{"compound": "Au1 Ba1 Sn1(11-20) slab", "space_group": "P63/mmc", "system": "9.4 Å film", "method": "HSE", "calculated band gap [eV]": 0.00}
{"compound": "Pd2CuIn", "space_group": "P3m1", "system": "(11-20) surface, 5.8 Å film", "method": "HSE", "calculated band gap [eV]": 0.00}